Computed values

At the r2SCAN+rVV10 with HSE06 band edges level, lithium at an interstitial site (Li(i)) in V2O5 (vanadia) (No. 63) shows a (+/0) level's depth below the conduction band minimum of 0.92 eV.
According to DFT (r2SCAN), the (001) facet of Cu2SiSe3 (No. 9) (a half-occupied layer of Se termination above 2 Cu, from the bulk band edges) has an IP of 5.81 eV.
At the RPA+ on HSE06's orbitals level, migration of the zirconium vacancy in monoclinic zirconium oxide (q=-4) (remark: not checked against measurements) shows a hopping barrier ΔE_m for the shortest site-to-site jump (3.35 Å) of 2.13 eV.
According to DFT (r2SCAN), Ti on Mg's site in MgO (Fm-3m) has a (2+/+) level relative to the valence band maximum of 2.60 eV and a (+/0) level relative to the valence band maximum of 4.23 eV.
According to r2SCAN+rVV10, As2TeSe6 (No. 12) has a d_interlayer (bulk) of 6.12 Å and a distance of closest approach between atoms of different layers of 3.41 Å.
At the DFT (r2SCAN) level, the (011) surface of Ca4MgS5 (Immm) (ending in half a plane of Mg over S, from the bulk band edges) shows an IP of 5.42 eV.
At the DFT (r2SCAN) level, the (01-11) surface of Ba2MgH6 (P-3m1) (ending in 2 H over H) shows a surface energy σ of 0.50 J m⁻².
At the r2SCAN+rVV10 level, the (11-20) facet of ordered CdTe0.75Se0.25 (No. 160) (Cd4Te3Se termination above Cd4Te3Se) shows a surface energy σ of 0.37 J m⁻².
At the hybrid DFT (HSE06) level, lithium at an interstitial site (Li(i)) in Te (tellurium) (No. 148) shows a (+/0) level relative to the valence band maximum of 0.89 eV and a (+/0) level's depth below the conduction band minimum of 0.00 eV.
According to hybrid DFT (HSE06), Cl on F's site in K2GeF6 (P-3m1) has a (2+/+) level relative to the valence band maximum of 1.32 eV, a (2+/+) level's depth below the conduction band minimum of 7.42 eV, a (+/0) level relative to the valence band maximum of 1.76 eV and a (+/0) level's depth below the conduction band minimum of 6.99 eV.
According to r2SCAN with HSE06 band edges, hydrogen at an interstitial site (H(i)) in tetragonal barium dioxide has a (+/-) level relative to the valence band maximum of 0.98 eV and a (+/-) level's depth below the conduction band minimum of 2.84 eV.
At the hybrid DFT (HSE06) level, zinc on the tin site (ZnSn) in ordered ZnSn0.5Si0.5N2 (No. 31) (remark: further charges may be stable) shows a (-/2-) level relative to the valence band maximum of 0.96 eV and a (-/2-) level's depth below the conduction band minimum of 1.60 eV.
At the r2SCAN with HSE06 band edges level, a tin-for-silicon substitution (SnSi) in sinoite (disilicon dinitride oxide) (defect formation energy minimized over growth conditions) shows a defect formation energy E^f for a mid-gap Fermi level of 3.05 eV.
According to DFT (r2SCAN), the (110) surface of Pd16S7 (I-43m) (ending in Pd over 2 Pd) has a work function φ of 4.70 eV.
At the DFT (r2SCAN) level, a random solid solution of Sc0.5Y0.5Se (No. 225) shows a formation enthalpy of -1.89 eV/atom.
At the r2SCAN with HSE06 band edges level, a bromine-for-selenium substitution (BrSe) in wurtzite zinc(II) selenide (defect formation energy minimized over growth conditions) shows a formation energy in the +1 charge state with the Fermi level at the valence band maximum of -0.99 eV, a formation energy in the 0 charge state with the Fermi level at the valence band maximum of 1.44 eV and a formation energy in the -1 charge state with the Fermi level at the valence band maximum of 4.36 eV.